Calculated properties

## O vacancy in the vicinity of the a-In3GaZn2O8/a-Al2O3 interface, distance to interface 2 = 2.1 Å, in a-Al2O3, Al coordination number 2
HSE06 results
remark: one site in one model; one charge is only metastable; not converged with the cell's size; a lower structure may be missing; this method missed its lab check; includes rebonding
ε_vert(+1→+2) − E_VBM(a-In3GaZn2O8): 0.33 eV
reorganisation energy released in charge state +2 after vertical charge transition from +1: 3.57 eV
configuration coordinate displacement ΔQ for the +2/+1 transition: 18.7 amu^½ Å

## amorphous Al2O3 sandwiched between TaN(001) electrodes with 4.8 additional O atoms/nm², O atom (bonded to 1 Al at 1.75 Å and 1 Ta at 1.86 Å with an angle of 132°; 3.4 Å from the defect's centre; 2.0 Å into the amorphous Al2O3 from the electrode's outer plane) at an O vacancy (2.0 Å into the amorphous Al2O3 from the electrode's outer plane) in a stack
r2SCAN ΔSCF results
remark: atoms' shifts narrowly missed their lab check; one small model of the interface; the stack has a lower, rebuilt form; a lower structure may be missing; the shift's zero is unsure by a few tenths of an eV
O 1s CLS vs. the mean BE 3–5.5 Å from the metal in defect-free a-Al2O3: -1.13 eV

## the aqueous cleavage of the Si-O bond of SiF3-OSi(NH2)3 (a cluster model of silicon oxynitride) by water, 3 further explicit waters, in pure water, associative path
PBE0-D3(BJ)/SMD//B3LYP-D4 results
remark: this method missed its lab check; the change with temperature is unreliable; a lower path may exist
lg(k/s⁻¹) per bond from Eyring theory in pure H2O at 80 °C: 4.8
lg(k/s⁻¹) per bond from Eyring theory in pure H2O at 160 °C: 6.2

## gas-phase reaction Hf(CH3O)(MeCp)2(CH3) + Si(NH2)4 → Hf(NHSi(NH2)3)(CH3O)(MeCp)(CH3) + MeCpH, second reactant: a molecular model of an amino group; surface modeled: silicon nitride; MeCpH: 1-methylcyclopentadiene
ωB97X-D3(BJ) results
bond length r(Hf–C) (reactant 1, reacting bond): 2.50 Å
Mayer bond order of the reacting Hf-C bond in the first reactant: 1.63
net charge on the Hf atom in reactant 1 by Hirshfeld partitioning: 0.56 e
reacting H-N bond distance in reactant 2: 1.01 Å
Mayer bond order in reactant 2 of the H–N bond involved in the reaction: 0.95

## alpha-Al2O3 [R-3c], N on O's site next to N on O's site, charge -1, spin 1/2, about C1 symmetry
DD-PBE0 on HSE06 geometries results
total spin population on the Al atoms: 0.04 electrons
total spin population on the N atoms: 0.89 electrons
total spin population on the O atoms: 0.07 electrons

## bare Si(001)-2×1, band of the symmetric stretch of H bonded to two Si (one mode per cell) at the reacting site after the step Si2H6(g) → Si2H5* + H* (at the two atoms of one dimer (bare Si and bare Ge)), A_cell = 2.4 nm²
r2SCAN+rVV10 results
remark: the product may have lower forms
share of the assigned vibration in the band: 69 %

## gas-phase reaction Hdmap → CH3NCH2CH(CH3)OH + CH3, Hdmap: 1-dimethylamino-2-propanol
a collision-limit estimate on ωB97M(2)//PBE0-D3(BJ) with Lindemann falloff results
remark: not checked against measurements
log10 of the upper limit to the rate constant in s⁻¹ at 300 °C in 100 Pa of N2: -10.6

## SiGe (F-43m) with Bi on 3.12% of the Si sites (7.3×10²⁰ cm⁻³), ordered alloy, periodic array of neutral dopants, at the undoped r2SCAN lattice, no spin-orbit coupling
TASK on r2SCAN geometries results
remark: not checked against measurements
EF relative to the CB edge (undoped host, rigid bands, equal number of added electrons): 0.237 eV
electronic density of states at EF from the undoped band structure, rigidly filled with the same number of conduction electrons: 4.6e+21 per eV per cm³

## acetic acid adsorbed on aminated monoclinic HfO2(001), with 3.8 bridging NH2 and 3.8 bridging OH per nm², adsorbed without dissociation, 0.95/nm²
ωB97M-V//r2SCAN+rVV10 results
remark: not checked against measurements; the surface is metastable, as it has a lower form; at best metastable, as a reacted form is lower in r2SCAN+rVV10; a bond of the surface opens
Ead (negative values indicate attraction to the surface): -1.26 eV

## antipolar o-HfO2 (Pbca) with 6.25% Ni cation substitution compensated by 3.12% vacancies on the O sublattice, stress-free, Hf30Ni2O62 SQS supercell, one configuration
r2SCAN+rVV10 results
average Bader charge per Ni atom: 1.29 e
average Bader charge per Hf atom: 2.72 e
average Bader charge per O atom: -1.36 e

## cubic NiAl (nickel monoaluminide) [Pm-3m, #221], isolated 1.07 nm thick (111) slab, 13 atomic layers thick, Al-terminated top and bottom, top side covered with 7.1 ordered F adatoms per nm²
PBEsol on rescaled r2SCAN geometries results
remark: not checked against measurements
surface binding energy per adsorbed F atom with respect to ½ F2 (negative if favourable, not ZPE-corrected): -4.20 eV

## V_O+2H complex in a-InGaZnO (In:Ga:Zn = 1:4:1)
HSE06 (relaxed in HSE06) results
remark: a learned potential made the glass; not checked against measurements
std. dev. of ΔEr per H over sites, vacancy filled from H2 gas, charge 0 when empty and 0 when filled, Fermi level at the conduction band minimum: 0.24 eV
std. dev. of ΔEr per H over sites, vacancy filled from H2 gas, charge +2 when empty and 0 when filled, Fermi level at the conduction band minimum: 0.24 eV

## transition state for gas-phase ligand exchange between SiHCl3 and AlH(CH3)2 to give SiH2Cl2 and Al(CH3)2Cl, on the singlet potential energy surface
ωB97X-D3(BJ) results
bond-forming Al···Cl distance: 2.25 Å
Al–Cl Mayer bond order (forming bond): 0.68

## β-Si3N4(0001) with NH2 and NH coverages of 6.0 and 6.0 nm⁻², etch step (*N)2(*NH)Ge(NH2) + HF(g) → (*N)2(*NH)GeF + NH3(g) (HF replacing NH2; Ge in place of the reacting Si atom), 1.50 nm² slab model
rev-vdW-DF2//r2SCAN+rVV10 results
remark: r2SCAN+rVV10 missed its lab check on barriers; a higher saddle may lie on the way; the saddle covers only a later part of the step
Ea (from the adsorbed state): 0.95 eV
ETS (relative to separated reactants): 0.19 eV

## amorphous In2O3, In atom (bonded to 6 O; 3.90 Å from the defect) at interstitial H (charge -1; as a hydroxyl; nearest metals In at 2.6 Å, In at 2.7 Å, In at 3.0 Å, In at 3.1 Å and In at 3.2 Å)
r2SCAN results
remark: such values missed their lab check, which had only other elements; a learned potential made the glass; it may ionize in a larger cell; metals trap two of the electrons, and in HSE06 such forms are almost never as stable as charge +1; includes a lasting rearrangement of the glass
quadrupole coupling constant C_Q of ¹¹⁵In: 131 MHz
ηQ: 0.62

## the aqueous cleavage of the Si-Si bond of SiH(OH)-SiH2 in the ring SiH(OH)(SiH2)3 (a cluster model of amorphous silicon) by HF2⁻, 3 further explicit waters, etchant at 1 mol/L, associative path
ωB97M-V/SMD//B3LYP-D4 results
remark: this method missed its lab check
ΔG‡ at 25 °C (maximum rise in G from the reactants or any prior minimum): 43.3 kJ/mol
log10 of the per-bond transition state theory rate in s⁻¹ at 25 °C in 1 M etchant: 5.2
base-10 logarithm of the second-order rate constant per bond in L/(mol·s) from the Eyring equation at 25 °C and infinite dilution: 5.2

## dissociation of gaseous Se(OH) into Se and OH
r2SCAN-D4//ωB97X-D3(BJ) results
remark: not checked against measurements
bond dissociation energy (BDE) at 0 K: 2.85 eV

## Si(NH2)3-NHSi(OH)3 + H3O⁺ acid hydrolysis reaction in water (Si–N cleavage, silicon nitride cluster model), plus 3 explicit H2O, etchant conc. 1 M, proceeding associatively
PBE0-D3(BJ)/SMD//B3LYP-D4 results
remark: this method missed its lab check; the change with temperature is unreliable; probably overstates the barrier, as another protonated group would leave first; ωB97M-V's Si-N barriers are far below those from measured etch rates
log10 of the per-bond transition state theory rate in s⁻¹ at 80 °C in 1 M etchant: 3.5
log10 of the per-bond transition state theory rate in s⁻¹ at 160 °C in 1 M etchant: 5.1

## gas-phase reaction MoOCl3 → MoOCl2 + Cl
r2SCAN-D4//PBE0-D3(BJ) results
ΔH_298K of reaction: 348.3 kJ/mol

## the gas-phase reaction AsCl2(NHMe) → AsCl2 + NHMe
ωB97M-V//PBE0-D3(BJ) results
remark: not checked against measurements
ΔH_diss(298 K) of the bond: 269.9 kJ/mol
Gibbs free energy change of the reaction at 298 K and 1 bar: 218 kJ/mol
Gibbs free energy change of the reaction at 500 K and 1 bar: 182 kJ/mol
Gibbs free energy change of the reaction at 700 K and 1 bar: 147 kJ/mol

## cubic Al3Sc (scandium trialuminide) [Pm-3m, #221], 0.2 atomic percent excess aluminum
PBEsol + dilute-defect thermodynamics results
remark: the same calculation in r2SCAN missed its lab check on diffusion in compounds
sum of effective vacancy formation energy and migration energy for diffusion via Al vacancies at 300 °C: 2.69 eV
total effective activation energy Q for diffusion by the Al antisite/vacancy defect pair at 300 °C, sum of formation and migration terms: 3.29 eV
total effective activation energy Q for diffusion by the Sc antisite/vacancy defect pair at 300 °C, sum of formation and migration terms: 6.08 eV
total effective activation energy Q for diffusion by Sc_i at 300 °C, sum of interstitial formation and migration terms: 6.34 eV

## clean (0001) surface of ruthenium, C atom (bonded to 3 H and C; one of 2 alike) of intact adsorbed iPrOH, 0.99 nm⁻² coverage
r2SCAN+rVV10 results
shortest C–H bond: 1.09 Å
C-H bond length (max): 1.10 Å
bonded C–C distance: 1.50 Å
vertical distance above the highest heavy atom of the adsorbate-free surface: 3.4 Å

## gas-phase reaction TeCl(OEt) → TeCl + OEt
r2SCAN-D4//PBE0-D3(BJ) results
remark: not checked against measurements; spin-orbit coupling is treated only roughly
ΔH_diss(298 K) of the bond: 203.3 kJ/mol

## bare copper(111), reaction Hf(NMe2)4 → C8H23HfN4* + H* (by C-H scission; Hf(NMe2)4 = tetrakis(dimethylamido)hafnium) at a full inhibitor layer of iodoethane (bound by EtI → C2H5* + I*; 2.7 per nm²), 10 Pa gas pressure, 1.48 nm² cell
transition-state theory on r2SCAN+rVV10 results
remark: not checked against measurements; a product has no bond to the surface, and might desorb; the inhibitors move aside, over an unknown barrier; with estimated vibrations
log10 of the back-reaction rate constant in s⁻¹ at 250 °C: 12.2

## amorphous 2:2:1 indium-gallium-zinc oxide, Ga atom (neighbours O at 1.84, 1.85, 1.86 and 1.89 Å; nearest metal Ga at 2.97 Å; 2.32 Å from the defect) at interstitial H (charge +1; as a hydroxyl; nearest metals Ga at 2.3 Å, Zn at 2.6 Å, Ga at 2.9 Å, In at 3.1 Å and Ga at 3.2 Å)
r2SCAN results
remark: not checked against measurements; a learned potential made the glass; includes a lasting rearrangement of the glass; without the cell's charged background, about 0.2 eV higher per unit of positive charge; with the core hole its sign may differ
initial-state contribution to the Ga 1s binding energy shift from the average over Ga atoms in the defect-free film: 0.33 eV
Ga 1s BE shift (initial state only, same atom, defective minus pristine): 0.25 eV

## dissociation of adsorbed SiCl3F into SiCl2F* and Cl* on Si-terminated CoSi2(111)
harmonic transition-state theory on RPBE//rev-vdW-DF2 results
log10 of the reverse rate coefficient in s⁻¹ per surface site at 300 °C, for unit coverages of the reacting species: -2.2
log10 of the reactive sticking coefficient at 300 °C: -17.8

## monoclinic HfZrO4 (hafnium zirconate) [Pc, #7], zirconium–oxygen divacancy (V_Zr–V_O), polar orthorhombic phase, Hf and Zr in alternate (001) planes, charge -1, spin 1/2, on the O site with 1 Hf and 2 Zr at a mean 2.11 Å, about C1 symmetry, nucleus: O with 2 Hf at 2.09 Å, 1 O at 2.21 Å and 1 Zr at 2.73 Å, with the most spin
HSE06 results
remark: this charge is never the stable one
¹⁷O hyperfine coupling (Axx + Ayy + Azz)/3: -44.3 MHz
¹⁷O axial hyperfine parameter b with A∥ = a + 2b: -110 MHz
¹⁷O quadrupolar coupling constant CQ: -11.4 MHz
quadrupolar asymmetry parameter ηQ: 0.24
spin-up minus spin-down electron count in the atom's Voronoi cell: 0.705 electrons
s-projected spin magnetization within the atom's PAW sphere: 0.011 electrons

## amorphous 2:1:1 indium-gallium-zinc oxide, O atom (of those within 4 Å) whose 1s level changes most at an O vacancy (charge +2)
HSE06 on r2SCAN geometries results
remark: such values missed their lab check; a learned potential made the glass; some sites aren't minima in HSE06; some sites include a lasting rearrangement of the glass
mean magnitude of the ¹⁷O quadrupolar coupling constant C_Q over 26 sites: 3.77 MHz
smallest magnitude of C_Q = e²qQ/h for ¹⁷O among 26 sites: 0.39 MHz
maximum absolute nuclear quadrupole coupling constant C_Q of oxygen-17 among 26 sites: 6.75 MHz
1σ width of the distribution of oxygen-17 quadrupolar coupling (C_Q) magnitudes over 26 sites: 1.55 MHz
¹⁷O C_Q magnitude (mean of the 3 sites with 2 In and 1 Ga neighbors): 5.54 MHz
size of the quadrupole coupling C_Q of ¹⁷O (mean over the 3 sites where it's bonded to 2 In, 1 Ga and 1 Zn): 3.57 MHz

## gas-phase dissociative electron attachment e⁻ + NbMe2 → NbMe⁻ + CH3
r2SCAN-D4//ωB97X-D3(BJ) results
remark: not checked against measurements; a ground state's spin is unsure
thermochemical reaction threshold ΔE(0 K): 2.12 eV

## rhombohedral ZnInGaO4 (IGZO) [R3m, #160], substitutional B on the In site, ordered host, q = 0, B relaxes off-site to an interstitial-like position next to a vacancy, n_def = 1 × 10²⁰ cm⁻³
HSE06 (partly with r2SCAN force constants) + T-matrix and Boltzmann transport results
remark: the same calculation in r2SCAN missed its lab check; the real, disordered material conducts heat much less well
⟨τph-def⁻¹⟩ at 0.5 THz: 0.13 ns⁻¹
⟨τph-def⁻¹⟩ at 1 THz: 2.2 ns⁻¹
⟨τph-def⁻¹⟩ at 1.5 THz: 13 ns⁻¹
⟨τph-def⁻¹⟩ at 2 THz: 46 ns⁻¹
⟨τph-def⁻¹⟩ at 3 THz: 80 ns⁻¹
⟨τph-def⁻¹⟩ at 4 THz: 140 ns⁻¹

## gas-phase dissociative ionization e⁻ + TeH(vinyl) → TeH⁺ + C2H3 + 2 e⁻
r2SCAN-D4//ωB97X-D3(BJ) results
remark: not checked against measurements
thermochemical reaction threshold ΔE(0 K): 11.47 eV

## BN [P63mc], I2 stacking fault on (0001)
HSE06 on r2SCAN geometries results
fault-induced potential step ΔV (electron potential energy), crossing towards the cation face: -0.082 eV